Computed values

Calculations on the reaction Ge-H* + AlMe3 → Ge-AlMe2* + CH4 (ligand exchange on a hydrogen-ended surface) on Ge(100) (2×1) surface with two H per dimer, one on each dimer atom (cell cross-section 1.28 nm² parallel to the surface) with RPBE//r2SCAN+rVV10 (remark: not checked against measurements) yield an activation barrier relative to the adsorbed state of 0.69 eV, a transition-state energy relative to the separated reactants of 0.99 eV, a ΔE‡_rev (adsorbed products) of 1.44 eV and an effective energy barrier including the desorption step (largest climb from any state to any later state) of 0.99 eV.